chromium fluoride (CrF2) (space group Pbca), temperature: 300 by Boltzmann equation in the hybrid HSE06 -> mean relative phonon linewidth at 300 K (HSE06) 2.8 %, relative coherence contribution to the lattice thermal conductivity at 300 K (BTE, HSE06) 7.84 %
SrFe2O4 (space group P21), temperature: 300 by Boltzmann equation in the hybrid HSE06 -> mean relative phonon linewidth at 300 K (HSE06) 3.5 %, relative coherence contribution to the lattice thermal conductivity at 300 K (HSE06) 28 %
tin germanide (Sn17Ge2) (space group P1), temperature: 300 by Boltzmann equation in the hybrid HSE06 -> mean relative phonon linewidth at 300 K (HSE06) 2.3 %, relative coherence contribution to the lattice thermal conductivity at 300 K (HSE06) 15 %
GaV2O4F (space group C2/m), temperature: 300 by Boltzmann equation in the hybrid HSE06 -> mean relative phonon linewidth at 300 K (HSE06) 0.9 %, relative coherence contribution to the lattice thermal conductivity at 300 K (BTE, HSE06) 1.66 %
lanthanum copper oxide (LaCu2O4) (space group C2/m), temperature: 300 by Boltzmann equation in the hybrid HSE06 -> mean relative phonon linewidth at 300 K (HSE06) 1.8 %, relative coherence contribution to the lattice thermal conductivity at 300 K (BTE, HSE06) 5.69 %